Within r²SCAN+rVV10, Hf₀.₅Zr₀.₅O₂ with the monoclinic P21/c structure and dual cation substitution by Y (6.25%) and Ta (6.25%) (σ = 0, single SQS configuration, Hf₁₄Zr₁₄Y₂Ta₂O₆₄) is found to have an effective coordination number (ECN) of Y of 6.7, a mean Y bond length of 2.249 Å, an effective coordination number (ECN) of Hf of 6.7, a mean Hf bond length of 2.128 Å, an effective coordination number (ECN) of Zr of 6.7 and a mean Zr bond length of 2.141 Å.